Task: estimate the HSE result for Te-site Bi in BeCu2SiTe4 (I-42m) (site fraction 1/16).
Answer: theoretical highest occupied to lowest unoccupied eigenvalue gap 0.000 eV

Q: What does r²SCAN0 give for Li-site Zn in ferroelectric LiNbO3 (R3c) (site fraction 1/8)?
A: The theoretical highest occupied to lowest unoccupied eigenvalue gap is 0.000 eV.